Simulation summary

Ta₂NbC₃ in P3̄m1, trigonal / PBEsol / lowest ω_opt(Γ) (< 0 if imaginary): 109.4 cm⁻¹
Zr3CN in R-3 / PBEsol / lowest ω_opt(Γ) (< 0 if imaginary): 136.9 cm⁻¹
Hg₂SSe in P3m1, trigonal / PBE / lowest ω_opt(Γ) (< 0 if imaginary): 22.71 cm⁻¹
In3PAsSb in P3m1 / PBEsol / lowest ω_opt(Γ) (< 0 if imaginary): 29.29 cm⁻¹